Computed values

formula & symmetry & theory & formation energy [eV/atom] \\
\hline
Mg$_{4}$MnTe$_{4}$Se & I$\bar{4}$ & r²SCAN+rVV10 & -1.00 \\
AuInAl & F$\bar{4}$3m & r²SCAN & -0.31 \\
Ti3NiAl2O & Fd-3m & r²SCAN & -1.25 \\
LaRh$_{3}$Sb$_{2}$ & C2/m & r²SCAN & -0.82 \\